{"formula": "HfSSe-on-HfS2 bilayer, AbC BcA stacked, with the HfSSe layer ordered Se-Hf-S upward", "case": "atomic planes listed from the bottom, A/B/C for anions, layers strained to share one in-plane unit cell", "xc": "rev-vdW-DF2 with spin-orbit coupling", "remark": "not checked against measurements", "calculated band gap [eV]": 0.34}
{"formula": "breaking of the Sn-O bond in a cluster model of SnO2, Sn(OH)3-OSn(OH)3, on reaction with HF in the aqueous phase", "case": "explicit solvation by 6 further H2O, 1 mol dm⁻³ etchant, mechanism in which the metal first coordinates the new ligand", "xc": "r2SCAN-D4/SMD//B3LYP-D4", "remark": "this method missed its lab check; the vibrations don't confirm a saddle; the metal has fewer neighbors than in many solids, so may react far more easily than its film; the metal may hold too few waters; ωB97M-V's barriers on metals are below measured ones; forms with a further bridge, which can be much lower, were left out", "ΔG‡ at 25 °C (maximum rise in G from the reactants or any prior minimum) [kJ/mol]": 55.5, "base-10 logarithm of the per-bond Eyring rate in s⁻¹ at 25 °C and an etchant concentration of 1 mol L⁻¹": 3.1}
{"formula": "Ni-site Sn at the [1-10] symmetric tilt Σ3 (111) grain boundary in CsCl-type NiAl", "case": "solute coverage of one atom per 0.57 nm²", "xc": "r²SCAN", "remark": "not checked against measurements; the fracture surfaces are metastable", "free-surface minus interface segregation energy per solute atom (Rice-Wang, negative = embrittling), with the most stable site on either fracture surface [eV]": -3.08, "change in work of separation per area, solute in the most favourable surface site on either side of the fracture [J/m^2]": -0.87, "free-surface segregation energy ΔE_seg^FS in NiAl, relative to the solute on a substitutional bulk site, for the most stable site on either fracture surface (negative = segregation favored) [eV]": -4.45}
{"formula": "Si dangling bond with three N back-bonds and added SH near the Si3N4 interface on the polar faces of GaN", "case": "1.0 Å from the N-face GaN (000-1) interface (interface 2) into the amorphous Si3N4", "xc": "HSE06", "remark": "one site in one model; the site was built around H, so may be tight; a lower structure may be missing; the passivant also bonds to other atoms; the passivant doesn't stay bonded at the defect; the defect moves or rebonds away from this site; not checked against measurements", "passivation reaction energy (negative if exothermic) exchanging atoms with orthorhombic S8 and H2 molecules (Fermi level at mid-gap of GaN) [eV]": -1.30, "passivation energy using H2S, liberating 1/2 H2, negative when exothermic, with EF at gap centre of GaN [eV]": -0.87}
{"formula": "clean (110)-oriented GaAs surface", "case": "C atom (bonded to 2 H, C and Ga; C-C 1.53 Å, C-Ga 1.99 Å; one of 2 alike) of intact adsorbed GaEt3, adsorption density 0.74 nm⁻²", "xc": "r2SCAN on r2SCAN+rVV10 geometries", "remark": "at best metastable, as a reacted form is lower", "net Bader charge of the carbon atom in the ground state [e]": -0.35, "Bader atomic charge q(C) in the core-hole final state, hole charge counted [e]": -1.18, "Bader electrons gained by the adsorbate upon core-hole creation (overestimates the charge transfer)": 0.22}
{"formula": "loss of one F atom from adsorbed TiF4 to the Si/Ti-terminated Ti5Si3(0001) surface, leaving TiF3* and F*", "xc": "optB88-vdW//rev-vdW-DF2", "remark": "the same calculation in rev-vdW-DF2 missed its lab check; the saddle has no imaginary mode on a rigid slab; the program warned about an electronic state", "saddle-point energy with respect to the gaseous reactant [eV]": -2.52}
{"formula": "chlorine incorporated in place of oxygen in an amorphous In-Ga-O network (In-to-Ga ratio of 1 to 1)", "case": "site-averaged", "xc": "r²SCAN", "remark": "a learned potential made the glass; not checked against measurements; a lower hop is often missed; one hop doesn't show how mobile it is", "minimum hopping barrier Eb of Cl in charge state +1 [eV]": 1.86}
{"formula": "β-Si3N4(0001) functionalized with NH2 at 6.0/nm² and NH at 6.0/nm²", "case": "band of the rock of CH3 bonded to N (mixed with the rock of CH3 bonded to C; the higher in wavenumber of 2 such; 2 modes per cell) at the reacting site before the step N-Hf(NH2)(NEtMe)2* + NH3 → N-Hf(NH2)2(NEtMe)* + HNEtMe (earlier: Hf(NEtMe)4 binds at N-H and loses NEtMe as HNEtMe, then NH3 replaces the grafted group's NEtMe with NH2, releasing HNEtMe), slab model with a cell area of 1.5 nm²", "xc": "r2SCAN+rVV10", "remark": "such values missed their lab check in r2SCAN+rVV10", "intensity-weighted ⟨ν̃_harm⟩ [cm-1]": 1235}
{"formula": "α-Al2O3", "case": "Na_{Al}, total spin moment of 3 μB in the +1 charge state and 2 μB in the 0 charge state", "xc": "HISS + one-dimensional multiphonon theory with HSE06 coupling", "remark": "the spin is unsure; the carrier changes its orbital on the way; such values missed their lab check badly, and real capture can be far faster", "direct nonradiative multiphonon hole capture cross section at room temperature, initial charge state 0 [cm²]": 2.4e-15}
{"formula": "reaction CH* → C* + H* on Al-terminated Ni2Al3(10-11)", "xc": "optB88-vdW//rev-vdW-DF2", "remark": "the same calculation in rev-vdW-DF2 missed its lab check", "activation energy from the adsorbed reactant [eV]": 1.93}
{"formula": "monoclinic HfO2", "sg": "P21/c, monoclinic", "case": "Sc_{Hf}-Li_{i} associate, defect charge of 0", "xc": "r²SCAN", "O Bader charge (one atom, 3.2 Å from the defect center) [e]": -1.35, "average Bader charge of 2 Hf atoms 3.4 Å from the defect center [e]": 2.64, "O Bader charge (one atom, 3.6 Å from the defect center) [e]": -1.36, "Hf Bader charge (one atom, 3.7 Å from the defect center) [e]": 2.62, "O Bader charge (one atom, 5.4 Å from the defect center) [e]": -1.35}
{"formula": "(Mg, Ti) co-doped layered hexagonal AlN with 16.7% Mg and 16.7% Ti on the cation sites, layers held flat", "case": "epitaxial constraint: wurtzite-phase (0001), biaxial strain 0%, single quasirandom configuration, Al32Mg8Ti8N48", "xc": "LDA", "remark": "not checked against measurements", "a-axis length [Å]": 3.168, "lattice constant c [Å]": 4.348}
{"formula": "amorphous gallium zinc oxide with an atomic Ga:Zn ratio of 1:5", "case": "O atom (bonded to 4 Zn; 3.16 Å from the defect) at an O vacancy holding two H (charge +2; as one H on metal and a hydroxyl; the missing O was bonded to 4 Zn; nearest metals Zn at 1.9 Å, Zn at 2.0 Å, Zn at 2.4 Å, Zn at 2.7 Å and Zn at 3.5 Å)", "xc": "r²SCAN", "remark": "such values missed their lab check; a learned potential made the glass", "¹⁷O quadrupolar coupling constant C_Q [MHz]": 2.02, "quadrupole asymmetry parameter η": 0.23}
{"formula": "[CrO2(C6H7O7)(OH)] species in an aqueous medium", "case": "tetrahedral, singlet, ligand bound by 1 alcohol O, protonated at carboxyl O ×3; ligand, in any protonation state: citrate", "xc": "B3LYP-D4/C-PCM with 12 explicit outer waters", "d_mean(Cr–O_alc) [Å]": 1.747, "mean distance from chromium to its oxo oxygen atoms [Å]": 1.570, "Cr–O(H) bond length (avg.) [Å]": 1.715, "number of H-bonds donated to outer-shell waters": 3, "H-bond count with outer waters (solute as acceptor)": 4}
{"formula": "hydroxylated monoclinic ZrO2(-111), with 4.5 bridging OH per nm²", "case": "C atom (bonded to 3 H and N; C-N 1.46 Å; one of 7 alike) of intact adsorbed Zr(NMe2)4, coverage 0.75 per nm²", "xc": "PBEsol ΔSCF on r2SCAN+rVV10 geometries", "remark": "not checked against measurements; a bond of the surface opens", "C 1s CLS relative to gas-phase Zr(NMe2)4 reference (C bonded to 3 H and N, mean over 8 atoms) [eV]": -1.04}
{"formula": "SnS2", "sg": "P-3m1, trigonal", "case": "1T, (0001)[2-1-10] shear, other stresses relaxed", "xc": "optB88-vdW", "remark": "the indices depend on the axes' setting, which may be turned 180° about c from the usual one", "τ_true at shear strain γ = 1.4% [GPa]": 0.13, "τ_true at shear strain γ = 3.5% [GPa]": 0.30, "τ_true at shear strain γ = 5.2% [GPa]": 0.41, "τ_true at shear strain γ = 6.1% [GPa]": 0.45, "τ_true at shear strain γ = 7% [GPa]": 0.47, "τ_true at shear strain γ = 8.8% [GPa]": 0.49}